Computed values

Q: What does DFT-r2SCAN give for Fe on Zn's site in Zn4SeS3 [P-43m] (an ordered alloy)?
A: The shortest Fe–S bond length, q = +1 is 2.31 Å, the displacement of Fe from the lattice site in charge state +1 is 0.01 Å, the shortest Fe–S bond length, q = 0 is 2.35 Å, the displacement of Fe from the lattice site in charge state 0 is 0.04 Å, the shortest Fe–S bond length, q = -1 is 2.32 Å and the displacement of Fe from the lattice site in charge state -1 is 0.04 Å.